DFT results

Mo(110), with half a layer of O in threefold hollows (2×1), reaction Ru(tmm)(CO)3 → RuC6H6O2* + CO* (Ru(tmm)(CO)3 = tricarbonyl(trimethylenemethane)ruthenium) at a full inhibitor layer of aniline (bound by aniline → C6H6N* + ½ H2; 3.9 per nm²), 1.82 nm² cell, gas at 10 Pa
functional: transition-state theory on r2SCAN+rVV10
remark: not checked against measurements; a higher saddle may lie on the way; from a constrained structure, not a true saddle; the inhibitors move aside, over an unknown barrier; with estimated vibrations
Arrhenius E_a of the reaction from the adsorbed state at 250 °C: 3.03 eV
log10 of the rate constant from the adsorbed state in s⁻¹ at 250 °C: -16.7
log10 of the back-reaction rate constant in s⁻¹ at 250 °C: 4.7
log10 of forward reaction events per site per second at 250 °C, disregarding the reverse reaction: -26.7

clean ruthenium (0001) surface, reaction Ni(dmap)2 → Ni(dmap)* + dmap* (Ni(dmap)2 = bis(1-dimethylamino-2-propoxo)nickel), 1.57 nm² supercell, gas pressure 10 Pa
functional: transition-state theory on r2SCAN+rVV10
remark: this method missed its lab check on sticking probabilities; the adsorbed molecule has a nearly broken bond; the saddle may be that of another motion
log10(A / s⁻¹) for the reaction from the adsorbed state at 250 °C: 13.4
log10 of the rate constant from the adsorbed state in s⁻¹ at 250 °C: 10.9

clean cobalt (0001) surface, MoCl5 adsorbed on a full inhibitor layer of butylphosphonic acid (bound by BuPO3H2 → PC4H10O3* + ½ H2; 5.4 per nm²), less one molecule per cell,, 1.47 nm² supercell
functional: optB88-vdW//r2SCAN+rVV10
remark: not checked against measurements; it binds more strongly between the inhibitors; the adsorbed precursor is ionized, so this holds only at about one per cell
molecular E_ads, negative for exothermic adsorption: -1.46 eV

Si(100)-(2×1), with one H on each dimer atom, carrying the product of Ru(PhEt)(Et-chd) → Ru(PhEt)* + Et-chd, reaction RuH(PhEt)* + H2 → RuH2(PhEt·H)*, 1.18 nm² supercell, gas pressure 10 Pa
functional: transition-state theory on r2SCAN+rVV10
remark: not checked against measurements; a lower path may exist; the path runs on past a lower product; the precursor's own reaction is doubtful; the product can fall back, so it assumes a further step that takes 1 s; with estimated vibrations
log10 of the net rate per site in s⁻¹ at 150 °C, ignoring competing reactions: -21.7
log10 of the net rate per site in s⁻¹ at 250 °C, ignoring competing reactions: -19.3
log10 of the net rate per site in s⁻¹ at 350 °C, ignoring competing reactions: -17.8
log10 of the net rate per site in s⁻¹ at 450 °C, ignoring competing reactions: -16.6

a-HfO2 (6.7 OH/nm²) bearing O-Ru(C6H6)(chd·H)* formed by O-H* + Ru(C6H6)(chd) → O-Ru(C6H6)(chd·H)*, reaction Ru(C6H6)(chd·H)* + H2 → RuH(C6H6)(chd·H)* + H* (with that H on an atom that held the fragment), 1.19 nm² supercell
functional: r2SCAN+rVV10
remark: not checked against measurements; one patch of a glass that a learned potential made
energy change of reaction from isolated reactants to adsorbed products: 0.45 eV

4H-SiC(0001) surface with each outermost Si atom capped by a single H, reaction Si-H* + Hf(MeCp)2Me(OMe) → Si-Hf(MeCp)2(OMe)* + CH4 (Hf(MeCp)2Me(OMe) = methoxo(methyl)bis(methylcyclopentadienyl)hafnium), 0.98 nm² supercell
functional: HSE06-D3(BJ)//r2SCAN+rVV10 with a ωB97M-V cluster correction
remark: not checked against measurements; on the hexagonally stacked one of this polytype's two terraces
energy change of reaction from isolated reactants to adsorbed products: -0.05 eV
net reaction energy with reactants and products at infinite separation: 0.15 eV
desorption energy of the gaseous by-product: 0.21 eV

clean distorted cubic-phase TaN(100), MoO2Cl2 adsorbed on a full inhibitor layer of (dimethylamino)trimethylsilane (bound by SiMe3(NMe2) → SiC5H14N* + ½ H2; 1.9 per nm²), less one molecule per cell,, 1.54 nm² supercell, gas pressure 10 Pa
functional: transition-state theory on rev-vdW-DF2//r2SCAN+rVV10
remark: not checked against measurements; a better pose may have been missed; its electronic state is in doubt; the ideal slab's distortion is peculiar to this cell; with estimated vibrations
log₁₀ of the equilibrium fractional surface coverage of the undissociated molecule at 400 °C, reactions excluded: 0.0

α-cristobalite SiO2(101) with a surface OCH3 density of 4.9 nm⁻², reaction OMe* + MoOCl4 → MoOCl4(OMe)* (bound by one of its O in the place of that OMe), 1.63 nm² supercell, gas pressure 10 Pa
functional: transition-state theory on optB88-vdW//r2SCAN+rVV10
remark: r2SCAN+rVV10 missed its lab check on sticking probabilities; an unconfirmed saddle; the product can fall back, so it assumes a further step that takes 1 s; with estimated vibrations
log10 of the net rate per site in s⁻¹ at 150 °C, ignoring competing reactions: -8.2
log10 of the net rate per site in s⁻¹ at 250 °C, ignoring competing reactions: -9.2
log10 of the net rate per site in s⁻¹ at 350 °C, ignoring competing reactions: -10.0
log10 of the net rate per site in s⁻¹ at 450 °C, ignoring competing reactions: -10.6

bare W(110), reaction [C4H9S]* + Si2Cl6 → Cl* + [C4H9S]Si(SiCl3)Cl2 at a full inhibitor layer of butanethiol (bound by BuSH → C4H9S* + ½ H2; 6.1 per nm²), 1.48 nm² cell
functional: rev-vdW-DF2//r2SCAN+rVV10
remark: not checked against measurements; an inhibitor lifts off the surface, over an unknown barrier; from a constrained structure, not a true saddle
transition-state energy referenced to the reactants at infinite separation: 3.28 eV
E_a from the adsorbed state: 3.58 eV

OH-terminated amorphous InGaZnO4 (6.9 OH nm⁻²), reaction O-H* + Ru(dmbd)(CO)3 → O-Ru(CO)3(dmbd·H)* (Ru(dmbd)(CO)3 = tricarbonyl(2,3-dimethylbutadiene)ruthenium), 1.16 nm² supercell
functional: HSE06-D3(BJ)//r2SCAN+rVV10
remark: not checked against measurements; one patch of a glass that a learned potential made; the slab has a lower form
energy change of reaction from isolated reactants to adsorbed products: 0.30 eV

amorphous Al2O3 with 7.2 F per nm², reaction [C6H6N]H* + Ru(EtCp)2 → [C6H6N]Ru(EtCp)* + EtCpH (Ru(EtCp)2 = bis(ethylcyclopentadienyl)ruthenium) at a full inhibitor layer of aniline (bound by aniline → aniline*; 0.9 per nm²), 1.11 nm² cell, gas at 10 Pa
functional: transition-state theory on HSE06-D3(BJ)//r2SCAN+rVV10
remark: not checked against measurements; an unconfirmed saddle; one patch of a glass that a learned potential made; the separated products may be too high; the slab has a lower form; with estimated vibrations
log10 of the net rate per site in s⁻¹ at 150 °C, ignoring competing reactions: -17.3
log10 of the net rate per site in s⁻¹ at 250 °C, ignoring competing reactions: -14.0
log10 of the net rate per site in s⁻¹ at 350 °C, ignoring competing reactions: -11.8

bare TiN(100), Mo(CO)6 adsorbed on a full inhibitor layer of butanal (bound by butanal → C4H7O* + ½ H2; 5.6 per nm²), less one molecule per cell,, 1.78 nm² cell, gas at 10 Pa
functional: transition-state theory on r2SCAN+rVV10
remark: not checked against measurements; with estimated vibrations
log₁₀ of the equilibrium fractional surface coverage of the undissociated molecule at 250 °C, reactions excluded: -7.9

clean copper (111) surface, reaction Hf(OiPr)4 → Hf(OiPr)3* + OiPr* (Hf(OiPr)4 = tetraisopropoxohafnium) at a full inhibitor layer of acetic acid (bound by AcOH → C2H3O2* + ½ H2; 6.7 per nm²), less one molecule per cell,, 1.48 nm² supercell, gas pressure 10 Pa
functional: transition-state theory on rev-vdW-DF2//r2SCAN+rVV10
remark: not checked against measurements; the inhibitors move aside, over an unknown barrier; the product can fall back, so it assumes a further step that takes 1 s; with estimated vibrations
log10 of the net rate per site in s⁻¹ at 150 °C, ignoring competing reactions: -20.7
log10 of the net rate per site in s⁻¹ at 250 °C, ignoring competing reactions: -19.8
log10 of the net rate per site in s⁻¹ at 350 °C, ignoring competing reactions: -19.1

a-MoO3 with 4.1 OH/nm² (Mo native oxide model), reaction Mo(PhEt)2 → C16H19Mo* + H* (by C-H scission; Mo(PhEt)2 = bis(ethylbenzene)molybdenum), 1.46 nm² supercell
functional: r2SCAN+rVV10
remark: one patch of a glass that a learned potential made
QTAIM charge of the reacting O atom at the transition state: -1.09 e
QTAIM charge of the reacting Mo atom at the transition state: 2.76 e
QTAIM charge of the reacting C atom at the transition state: -0.32 e
QTAIM charge of the reacting H atom at the transition state: 0.60 e

bare Pt(111), tricarbonyl(trimethylenemethane)ruthenium adsorbed on a full inhibitor layer of 3-hexyne (bound by hexyne → C6H9* + ½ H2; 3.0 per nm²), less one molecule per cell,, 1.67 nm² cell
functional: transition-state theory on r2SCAN+rVV10
remark: not checked against measurements; it binds more strongly between the inhibitors; rates may be too high at low temperature; with estimated vibrations
Arrhenius E_a for molecular desorption at 250 °C: 0.68 eV
lg(A/s⁻¹) for desorption of the undissociated molecule, T = 250 °C: 18.9
log10 of the rate coefficient for molecular desorption in s⁻¹ at 150 °C: 10.8
log10 of the rate coefficient for molecular desorption in s⁻¹ at 250 °C: 12.3

hydroxylated m-ZrO2(-111) surface (bridging OH density 4.5 nm⁻²) with the adsorbed O-MoO2Br* formed by O-H* + MoO2Br2 → O-MoO2Br* + HBr, reaction MoO2Br* + H2 → MoHOBr(OH)*, 1.33 nm² supercell, gas pressure 10 Pa
functional: transition-state theory on HSE06-D3(BJ)//r2SCAN+rVV10
remark: not checked against measurements; with estimated vibrations
log10 of the rate constant from the adsorbed state in s⁻¹ at 250 °C: -4.5

ZnO(0001) (wurtzite, hydroxylated, bridging OH 5.6/nm²), reaction O-H* + MoCl5 → O-MoCl4* + HCl, 1.08 nm² supercell
functional: r2SCAN+rVV10
remark: the polar slab has an unscreened field; the saddle may be that of another motion
d_TS(H–Cl) of the bond formed in the reaction: 1.29 Å
d_TS(Mo–O) of the bond formed in the reaction: 1.68 Å
d_TS(O–H) of the bond cleaved in the reaction: 2.62 Å
lower bound on the saddle-point imaginary frequency: 133 cm^-1

a-Si3N4 with an areal density of 4.3 per nm² for NH2 and 4.3 per nm² for NH, reaction N-H* + Ni(dmap)2 → N-Ni(dmap)* + Hdmap (Ni(dmap)2 = bis(1-dimethylamino-2-propoxo)nickel), 2.33 nm² supercell
functional: r2SCAN+rVV10
remark: this method missed its lab check on barriers; a structure isn't fully relaxed; its edge-sharing tetrahedra may be unusually reactive; its electronic state is in doubt; one patch of a glass that a learned potential made; the slab has a lower form
transition-state energy referenced to the reactants at infinite separation: 0.00 eV

clean Cu(111) vs. SiOCH modelled as methylated a-SiO2 with 2.8 Si-CH3/nm² and 1.4 OH/nm², initial uptake of Si(NCO)4 with no inhibitor, precursor gas at 10 Pa
functional: transition-state theory on rev-vdW-DF2//r2SCAN+rVV10 (no better than guessing on published processes)
remark: this method missed its lab check on sticking probabilities; first steps on ideal surfaces, not a film's selectivity; one patch of a glass that a learned potential made; the slab may have a lower form; this approach missed its lab check on selectivity; uptake on Cu(111) may be too high
decadic logarithm of the uptake rate ratio r(Cu(111))/r(SiOCH) at 150 °C: -0.1

amorphous WO3 with 4.1 OH per nm² (a model of tungsten's native oxide), reaction O-H* + HfCl4 → O-HfCl3* + HCl at a full inhibitor layer of butylphosphonic acid (bound by BuPO3H2 + OH* → PC4H10O3* + H2O; 1.4 per nm²), less one molecule per cell,, 1.46 nm² cell, gas at 10 Pa
functional: transition-state theory on r2SCAN+rVV10
remark: not checked against measurements; one patch of a glass that a learned potential made; with estimated vibrations
log10 of the net rate per site in s⁻¹ at 150 °C, ignoring competing reactions: 4.2
log10 of the net rate per site in s⁻¹ at 250 °C, ignoring competing reactions: 4.1
log10 of the net rate per site in s⁻¹ at 350 °C, ignoring competing reactions: 4.0

Si0.5Ge0.5(100)-(2×1), with one H on each dimer atom, reaction MoCl5 → MoCl4* + Cl* (opening one of the surface's Si-Ge bonds), 1.22 nm² cell
functional: r2SCAN+rVV10
remark: this method missed its lab check on barriers; a higher saddle may lie on the way; its electronic state is in doubt; one random arrangement of the alloy; other bonds change too
E_a from the adsorbed state: 0.87 eV
transition-state energy referenced to the reactants at infinite separation: 0.03 eV

wurtzite-structure (B4) CoO(0001) with 5.7 bridging OH per nm², standing in for the native oxide of cobalt, tricarbonyl(trimethylenemethane)ruthenium adsorbed on a full inhibitor layer of aniline (bound by aniline + OH* → C6H6N* + H2O; 3.6 per nm²), 1.40 nm² supercell
functional: rev-vdW-DF2//r2SCAN+rVV10
remark: not checked against measurements; this method nearly closes the oxide's gap
molecular E_ads, negative for exothermic adsorption: -0.56 eV